Simulation summary

B₂Nb (space group P6/mmm, No. 191), migration of the gold interstitial by PBEsol on r²SCAN geometries (remark: not checked against measurements; a lower path may be missing) → in-plane migration barrier, (001) plane 4.01 eV, upper bound on the migration barrier for three-dimensional diffusion 4.55 eV, solution energy at the highest saddle point, relative to bulk Au 13.05 eV, interstitial migration energy E_m along a path that never takes a substitutional site 0.08 eV
clean, distorted cubic TaN(100) surface, Si atom (bonded to O and 3 C) of intact adsorbed SiMe3(OMe), 0.65 nm⁻² coverage by r²SCAN on r²SCAN+rVV10 geometries (remark: the thin slab distorts; the surface is metastable, as it has a lower form; at best metastable, as a reacted form is lower) → ground-state q_Bader(Si) 2.89 e
amorphous In-Ga-Zn-O (In:Ga:Zn = 5:1:3), In atom (bonded to 6 O; 3.61 Å from the defect) at an O vacancy holding one H (charge -1; as H on metal; the missing O was bonded to 1 In, 1 Ga and 1 Zn; nearest metals Zn at 1.5 Å, In at 2.1 Å, Ga at 2.5 Å, Zn at 3.3 Å and Zn at 3.4 Å) by LAK on r²SCAN geometries (remark: such values missed their lab check, which had only other elements; a learned potential made the glass; it may ionize in a larger cell; metals trap two of the electrons, and in HSE06 such forms are almost never as stable as charge +1; the sign means little, as η is near 1) → ¹¹⁵In nuclear quadrupole coupling constant (C_Q) 119 MHz
gas-phase protolysis Ir(CH2CHCHCH2)Cp + N2H4 → Ir(CH2CHCHCH2)(NH2NH) + CpH by PBE0-D3(BJ)//ωB97X-D3(BJ) (remark: the same calculation in ωB97M-V missed its lab check on activation energies; the saddle lies below the separated products) → activation enthalpy ΔH‡ at 298 K for the singlet pathway from isolated reactants 122.7 kJ/mol
Co on the Ni site at the (111) twin boundary in MnP-type NiSi, solute coverage 0.88 atoms/nm² by DFT (PBEsol) (remark: not checked against measurements; the solute's site lies off the boundary plane) → segregation energy relative to the equivalent site in bulk NiSi (negative if bound), most stable site 0.05 eV
corundum (Al₂O₃), germanium-on-aluminum substitution complexed with a carbon-on-oxygen substitution (Ge_Al–C_O), energetically preferred configuration in each charge state by r2SCAN meta-GGA (remark: the supercell may bias an open shell's anisotropy; not checked against measurements) → algebraically smallest eigenvalue of P_ij, the elastic dipole tensor, in the +1 charge state with E_F at the valence-band edge (positive if the crystal expands) 6.0 eV, elastic dipole tensor, middle principal component, q = +1, E_F at VBM, positive if the defect expands the lattice 8.4 eV, P_1 in the +1 charge state for E_F = E_v (elastic dipole principal values ordered P_1 ≥ P_2 ≥ P_3, positive for dilatation of the crystal) 18.2 eV
gaseous AlHEt2, name: diethylhydridoaluminium by binary-encounter-Bethe (BEB) theory on G0W0 levels//ωB97X-D3(BJ) (remark: not checked against measurements) → total cross section for ionization by electron impact at 10 eV 0.0602 Å², total cross section for ionization by electron impact at 12 eV 0.642 Å², total cross section for ionization by electron impact at 15 eV 2.47 Å², total cross section for ionization by electron impact at 20 eV 6.46 Å², total cross section for ionization by electron impact at 30 eV 11.8 Å², total cross section for ionization by electron impact at 50 eV 15.7 Å²
gaseous CH2F, name: fluoromethyl radical by binary-encounter-Bethe (BEB) theory on G0W0 levels//ωB97X-D3(BJ) (remark: not checked against measurements) → electron energy at the peak of the ionisation cross section 94 eV
(101) surface of α-cristobalite SiO₂ with 4.9 Q³ silanols/nm², band of the bend of OH bonded to Si (mixed with the Si-O stretch of OH bonded to Si; motion of the slab's own bonds; the higher in wavenumber of 2 such; 2 modes per cell) at the reacting site before the step O-SiMe3* + SiCl4 → O-SiCl3* + SiMe3Cl (earlier: SiMe3(NMe2) binds at O-H and loses NMe2 as HNMe2), in-plane cell area of 1.6 nm² by r²SCAN+rVV10 (remark: such values missed their lab check in r2SCAN+rVV10) → min. harmonic freq. in the band 964 cm^-1, position of the band's highest-lying mode in the harmonic approximation 984 cm^-1
Co substituting for Si at the coincidence interface of C54 TiSi2(001) with two sheets of graphene, one solute atom per 0.59 nm², matched at 1:4 surface cells, rotated by 0.1°, graphene strained by -2.8% and -3.4%, with a the shortest axis and c the longest by RPBE+D4 (remark: not checked against measurements; an idealized interface, with no sites tried inside the graphene) → segregation energy at the most stable site, relative to a substitutional site in bulk TiSi₂ (negative = favorable segregation) -2.47 eV
a Ge vacancy near the interface of GeO2 on Ge(001), 7.9 Å into the Ge from interface 1, at a site bonded to 4 Ge by HSE06 hybrid DFT (remark: one site in one model; this method missed its lab check) → a_iso (73Ge, atom with the most spin, q = -3) -162.0 MHz
fluorine incorporated in place of oxygen in an amorphous Ga-Zn-O network (Ga-to-Zn ratio of 1 to 2), site: O, original bonds: O–Ga 1.83 Å, O–Ga 1.85 Å, O–Zn 1.99 Å by HSE06 (relaxed in HSE06) (remark: a learned potential made the glass; not checked against measurements; one site in one model; includes a lasting rearrangement of the glass) → Fermi level, counted upwards from the conduction band minimum, at which the ion takes two electrons and parts into a neutral O vacancy and a distant ion (charge +1) 0.33 eV